Calculated properties

Formula; Space group; System; experiment; Theory; Remark; Result
Sr2CuO4; No. 139; (001) surface, 6.0 Å thick layer; -; r²SCAN; doubtful: it includes the strain energy of another functional's geometry; surface formation energy 0.58 J/m²
SnSi4C3Ge2; No. 156; point defect Ge(C)^{0} (site 2 of 3), 30-site supercell, all Δμ = 0 relative to the elemental phases; -; PET-OMat-S (machine-learned potential); -; E_form -0.37 eV
fcc copper; -; (001) surface, 9.1 Å thick layer; Cu (Fm-3m): mean surface energy = 1.65 J/m²; GGA-PBEsol; doubtful: it includes the strain energy of another functional's geometry; surface formation energy 1.80 J/m²
SiGe; No. 44; (010) surface, slab thickness 7.9 Å, H-passivated; -; HSE06@PBE; -; calculated minimum direct band gap 1.802 eV